{"compound": "NiAl8", "space_group": "I4/mmm, tetragonal", "method": "HSE06", "mean density of states in a window of roughly ±0.4 eV centred on EF [states/eV per atom]": 0.353}
{"compound": "Mo3RuGe4", "space_group": "R3, rhombohedral", "method": "r2SCAN", "mean density of states in a window of roughly ±0.4 eV centred on EF [states/eV per atom]": 0.713, "mixing energy relative to RuGe and MoGe in the P213 structure [meV per atom]": 25.78}
{"compound": "IrSF", "space_group": "P3m1, trigonal", "system": "sheet, 2-layer", "method": "HISS", "remark": "doubtful", "ionisation energy [eV]": 6.38}
{"compound": "InGa4AlSb6", "space_group": "Cm", "method": "optB88-vdW", "calculated energy separation between the highest filled and lowest empty states [eV]": 0.085}